Bismuth replacing lead (BiPb) in Sn2PbSi5 (No. 8) (1 of 4 replaced) was studied in DFT-PBE, where its density of states within about 0.4 eV of the Fermi energy equals 0.167 states/eV per atom.

A two-dimensional crystal of PtPBr (No. 156) (3 layers thick) was studied in PBE+D3(BJ), where its cleaving energy equals 0.4 J/m^2.

Within DFT-r2SCAN, CsRbSnClI5 (No. 44) is found to have a cell volume per atom of 44 Å³/atom.

Within DFT (LDA), Ag3Cr3Se2STe3 (No. 8) is found to have a magnetization M of 0.8 μB per atom.

Within DFT-PBE, EuGa4 (I4/mmm) is found to have a largest atomic spin magnetic moment of 6.564 Bohr magnetons.

Within optB88-vdW, a Sc5InN6(100) slab (No. 12) (9.6-Å-thick slab) (remark: doubtful: it includes the strain energy of another functional's geometry) is found to have a specific surface energy of 2.9 J/m^2.

A neutral selenium monovacancy (VSe) in Mo2S2SeTe (No. 156) (supercell size: 24 atoms) was studied in DFT-HSE06, where its calculated HOMO-LUMO energy gap ΔEHL equals 0.000 eV.

Within LAK, CoAu (No. 123) (remark: doubtful: it includes the strain energy of another functional's geometry) is found to have an alloy formation energy referenced to the Fm-3m phases of gold and cobalt of 242.5 meV/atom.

Mercury replacing gallium (HgGa) in ordered Al1.5Ga0.5O3 (No. 146) (1 of 4 replaced) was studied in revPBE (remark: doubtful: it includes the strain energy of another functional's geometry), where its substitution energy equals 5.8 eV.

Within rev-vdW-DF2, chlorine replacing sulfur (ClS) (next to 1 Hf and 2 Zr) in ordered Hf0.5Zr0.5S2 (No. 10) (+2% biaxial strain in the (100) plane ({0001} of the parent hexagonal lattice), 1 in 16 substituted) is found to have a calculated width of the largest electronic gap close to EF of 0.992 eV and a calculated HOMO-LUMO energy gap ΔEHL of 0.000 eV.

Within DFT-PBEsol, an ordered ZnS0.5Se0.5(11-20) slab (No. 156) (5.8-Å-thick slab) is found to have a specific surface energy of 0.4 J/m^2.

Mg5ZnSi2O10 (C2/m) was studied in DFT-PBE, where its density equals 3.453 g cm⁻³, its average nearest-neighbor distance ⟨dNN⟩ equals 1.814 angstrom, its length of lattice vector a equals 9.202 angstrom, its lattice constant b equals 9.111 angstrom, its c-axis length equals 4.624 angstrom and its conventional-cell β equals 90.09 degrees.